Simulation summary

O on C's site next to a vacancy of Si in 4H-SiC (space group P63mc) (4H polytype, charge +1, spin 3/2, on the hexagonal site of C and the quasi-cubic site of Si, about Cs symmetry, nucleus: C with 3 Si at 1.84 to 1.85 Å, with the most spin, mean of 3 alike) was studied in DD-PBE0 on HSE06 geometries (remark: a state with opposed spins is lower; not HSE06's ground state), where its A_iso(¹³C) equals 31.5 MHz, its axial component b of the carbon-13 hyperfine tensor (A∥ = a + 2b) equals 20.9 MHz and its ∫(ρ↑ − ρ↓) dV over the atom's Voronoi cell equals 0.744 electrons.
As on C's site in C (space group Fd-3m) (charge 0, spin 1/2, about C3v symmetry, nucleus: C with 4 C at 1.54 Å, 4.64 Å from the atom with the most spin, mean of 3 alike) was studied in r²SCAN on HSE06 geometries (remark: the cell is far too small for this state; in a test radical the isotropic part was over 25% off the all-electron value), where its A_iso(¹³C) equals 32.4 MHz and its axial component b of the carbon-13 hyperfine tensor (A∥ = a + 2b) equals 0.28 MHz.